Calculated properties

| Compound | Functional | Result |
|---|---|---|
| chemisorbed oxygen on Re(0001) with +2% lattice strain | HSE06 (VASP) | adsorption energy ΔE_O at θ = 1/4 ML -3.85 eV; adsorption energy of oxygen on increasing the coverage from 1/4 to 1/2 ML -3.77 eV; ΔΦ at 1/4 ML 0.10 eV |
| oxygen on Ta(110) at -2% strain | BEEF-vdW (Quantum ESPRESSO, free layers: 3, k points: 12, layers: 6) | adsorption energy ΔE_O at θ = 1/4 ML -4.74 eV; ΔΦ at 1/4 ML -0.12 eV |
| oxygen on a monolayer of Al on Rh on Al(111) at +2% strain | r2SCAN (VASP, free layers: 4, k points: 24, layers: 7) | adsorption energy ΔE_O at θ = 1/4 ML -4.60 eV; ΔΦ at 1/4 ML 0.11 eV |
| O adsorbed on monolayer Ru on Re/Tc(0001) under +2.2% strain | the mean of r2SCAN and BEEF-vdW | adsorption energy ΔE_O at θ = 1/4 ML -3.05 eV; layer inversion energy for the two outermost layers under adsorbed oxygen -0.078 eV atom⁻¹ |